DFT results

NASICON-type NaSn2(PO4)3 in R-3, conduction electrons | r2SCAN with spin–orbit coupling | maximum S²σ/τ at 300 K 3.0 ×10¹⁰ W/(m K² s) | maximum S²σ/τ at 600 K 8.1 ×10¹⁰ W/(m K² s) | maximum S²σ/τ at 900 K 15 ×10¹⁰ W/(m K² s)
SrZr(AsO4)2 in C2/m, electrons | HSE06 with spin–orbit coupling | maximum S²σ/τ at 300 K 7.3 ×10¹⁰ W/(m K² s) | maximum S²σ/τ at 600 K 15 ×10¹⁰ W/(m K² s) | maximum S²σ/τ at 900 K 21 ×10¹⁰ W/(m K² s)
CuN3 (cuprous azide) in I4_1/amd, conduction electrons | HSE06 with spin–orbit coupling | peak τ-scaled power factor σS²/τ at 300 K under the constraint abs(S) ≥ 100 μV K⁻¹ 4.5 ×10¹⁰ W/(m K² s)
CoP2 (cobalt diphosphide) in P2_1/c, holes | HSE06 with spin–orbit coupling | maximum S²σ/τ at 300 K 19 ×10¹⁰ W/(m K² s) | maximum S²σ/τ at 600 K 57 ×10¹⁰ W/(m K² s) | maximum S²σ/τ at 900 K 91 ×10¹⁰ W/(m K² s)
RbNdSe2 in R-3m, holes | HSE06 | maximum S²σ/τ at 300 K 10 ×10¹⁰ W/(m K² s) | maximum S²σ/τ at 600 K 23 ×10¹⁰ W/(m K² s) | maximum S²σ/τ at 900 K 43 ×10¹⁰ W/(m K² s)
rock-salt barium monotelluride in Fm-3m, conduction electrons | HSE06 with spin–orbit coupling | maximum S²σ/τ at 300 K 10 ×10¹⁰ W/(m K² s) | maximum S²σ/τ at 600 K 28 ×10¹⁰ W/(m K² s) | maximum S²σ/τ at 900 K 51 ×10¹⁰ W/(m K² s)
α-trimagnesium dibismuthide, holes | r2SCAN with spin–orbit coupling (remark: The undoped crystal's own electrons and holes change the coefficient by 10 μV/K or more up to 10²⁰ per cm³ at 300 K, up to 10²⁰ at 600 K and up to 10²⁰ at 900 K, and the second set's often at heavier doping and lower temperature too. Those values, of which some even have their sign reversed, hang on the overlap, and on giving electrons and holes the same relaxation time. r2SCAN can close a real gap. HSE06 gives these bands no gap) | maximum S²σ/τ at 300 K 2.5 ×10¹⁰ W/(m K² s) | maximum S²σ/τ at 600 K 9.0 ×10¹⁰ W/(m K² s) | maximum S²σ/τ at 900 K 18 ×10¹⁰ W/(m K² s)
Ca2NbO3N in Cmc2_1, holes | r2SCAN with spin–orbit coupling (remark: The holes are so heavy that they may hop rather than move in bands, which the calculation assumes) | maximum S²σ/τ at 300 K 20 ×10¹⁰ W/(m K² s) | maximum S²σ/τ at 600 K 30 ×10¹⁰ W/(m K² s) | maximum S²σ/τ at 900 K 30 ×10¹⁰ W/(m K² s)
sulvanite-type Cu3VTe4 in P-43m, electrons | r2SCAN with spin–orbit coupling (remark: The undoped crystal's own electrons and holes change the coefficient by 10 μV/K or more up to 10¹⁹ per cm³ at 600 K and up to 10²⁰ at 900 K, and the second set's often at heavier doping and lower temperature too. Those values, of which some even have their sign reversed, hang on the gap, and on giving electrons and holes the same relaxation time. r2SCAN usually makes a gap too narrow. HSE06 gives these bands a gap of 1.00 eV) | maximum S²σ/τ at 300 K 28 ×10¹⁰ W/(m K² s) | maximum S²σ/τ at 600 K 44 ×10¹⁰ W/(m K² s) | maximum S²σ/τ at 900 K 52 ×10¹⁰ W/(m K² s)
GaSe2 in P1, holes | r2SCAN with spin–orbit coupling (remark: The undoped crystal's own electrons and holes change the coefficient by 10 μV/K or more up to 10¹⁸ per cm³ at 900 K, and the second set's often at heavier doping and lower temperature too. Those values hang on the gap, and on giving electrons and holes the same relaxation time. r2SCAN usually makes a gap too narrow. HSE06 gives these bands a gap of 1.57 eV) | maximum S²σ/τ at 300 K 8.7 ×10¹⁰ W/(m K² s) | maximum S²σ/τ at 600 K 22 ×10¹⁰ W/(m K² s) | maximum S²σ/τ at 900 K 34 ×10¹⁰ W/(m K² s)
IrSi3P3 in P2_1, holes | HSE06 with spin–orbit coupling | maximum S²σ/τ at 300 K 13 ×10¹⁰ W/(m K² s) | maximum S²σ/τ at 600 K 24 ×10¹⁰ W/(m K² s) | maximum S²σ/τ at 900 K 28 ×10¹⁰ W/(m K² s)
K2CuVS4 in Fddd, electrons | HSE06 with spin–orbit coupling | maximum S²σ/τ at 300 K 11 ×10¹⁰ W/(m K² s) | maximum S²σ/τ at 600 K 18 ×10¹⁰ W/(m K² s) | maximum S²σ/τ at 900 K 21 ×10¹⁰ W/(m K² s)